Computed values

| crystal | case | functional | remark | core-level Ta 4f7/2 binding energy (from the Fermi level, calibrated to one measured line) [eV] | core-level Ta 4f7/2 binding-energy shift (relative to the substrate's own line) [eV] |
|---|---|---|---|---|---|
| pristine tantalum (110) substrate | surface Ta atom (bonded to H and 10 Ta; level with the adsorbate-free surface's top heavy atom; one of 2 alike) beside reacted iPrOH (split into C3H7O (on Ta) and H (on Ta)), coverage = 0.81/nm2 | PBEsol ΔSCF on r²SCAN+rVV10 geometries | other products may be lower | 21.99 | 0.42 |